Calculated properties

formula & symmetry & case & theory & remark & E − E(P-3m1 order, 33% unlike pairs) [meV atom⁻¹] \\
\hline
Sr2YO3 & P-3m1 & P-3m1 order with 17% unlike pairs & HISS+SOC & doubtful: it includes the strain energy of another functional's geometry & 4.010 \\
Sr2MgTe3 & P-3m1 & P3m1 order with 17% unlike pairs & DFT (PBEsol) & - & 3.837 \\
trigonal Y3As2Bi & No. 164 & P3m1 ordered phase, 33% dissimilar pairs & LAK & doubtful: it includes the strain energy of another functional's geometry & -0.525 \\
trigonal Ba3OS2 & No. 164 & P3m1 ordered phase, 17% dissimilar pairs & PBEsol+D3 & doubtful: it includes the strain energy of another functional's geometry & -1.130 \\
trigonal In3AsSb2 & No. 164 & P3m1 ordered phase, 33% dissimilar pairs & hybrid DFT (HSE06) & doubtful: it includes the strain energy of another functional's geometry & -0.514 \\
trigonal SrY2S3 & No. 164 & P3m1 ordered phase, 33% dissimilar pairs & MACE-MPA-0 (machine-learned potential) & doubtful: a label or description may not fit the structure that was computed & 6.726 \\
trigonal Fr2KI3 & No. 164 & P-3m1 ordered phase, 17% dissimilar pairs & hybrid DFT (HSE06) & - & 0.427 \\
trigonal Al3SbAs2 & No. 164 & P3m1 ordered phase, 17% dissimilar pairs & DFT (LDA) & doubtful: it includes the strain energy of another functional's geometry & 6.741 \\
trigonal Pb3S2Te & No. 164 & P3m1 ordered phase, 17% dissimilar pairs & MACE-MPA-0 (machine-learned potential) & - & 2.744 \\
trigonal Sn3S2Se4 & No. 164 & P-3m1 ordered phase, 17% dissimilar pairs & MACE-MPA-0+D3(BJ) (machine-learned potential) & - & -5.677 \\
Sn3SeTe2 & P-3m1 & P-3m1 order with 17% unlike pairs & DFT (PBEsol) & - & 1.036 \\
trigonal Ba2PbS3 & No. 164 & P3m1 ordered phase, 17% dissimilar pairs & hybrid DFT (HSE06) & - & 0.257 \\
trigonal BaSn2Te3 & No. 164 & P-3m1 ordered phase, 17% dissimilar pairs & r2SCAN0 & doubtful: it includes the strain energy of another functional's geometry & -12.36 \\